Simulation summary

When Cu2InAlSe3S [P1] is calculated with r²SCAN, the largest shear thickness coupling k2 is 0.7 %, the largest clamped film e31f is 0.16 C/m² and the largest harvesting figure is 0.3 GPa.

When K2NdP5O15 [Cc] is calculated with r²SCAN, the largest shear thickness coupling k2 is 1.8 %, the largest clamped film e31f is 0.23 C/m² and the largest harvesting figure is 0.91 GPa.

When SrSnSi3O9 [P-6c2] is calculated with r²SCAN, the largest shear thickness coupling k2 is 0.3 %, the largest clamped film e31f is 0.15 C/m² and the largest harvesting figure is 0.37 GPa.

When Ni₂O₆WZn [R3, No. 146] is calculated with r2SCAN+U and HSE06, the largest shear thickness coupling k2 is 33.7 %, the largest clamped film e31f is 2.08 C/m² and the largest harvesting figure is 22.2 GPa.

We ran r2SCAN+U and HSE06 on Bi₆CoO₁₆S₂ [C2, No. 5] and found that its largest shear thickness coupling k2 is 4.2 %, its largest clamped film e31f is 0.38 C/m² and its largest harvesting figure is 0.8 GPa.

When P₂RhSi₃ [P1, No. 1] is calculated with r²SCAN, the largest shear thickness coupling k2 is 0.1 %, the largest clamped film e31f is 0.18 C/m² and the largest harvesting figure is 0.2 GPa.

When Mg₂N₄WZn [I4̄2m, No. 121] is calculated with r²SCAN, the largest shear thickness coupling k2 is 1.9 %, the largest clamped film e31f is 0.40 C/m² and the largest harvesting figure is 1.6 GPa.

We ran r2SCAN+rVV10 and r2SCAN on InAl2As3 [Cc] and found that its largest shear thickness coupling k2 is 0.0 %, its largest clamped film e31f is 0.04 C/m² and its largest harvesting figure is 0 GPa.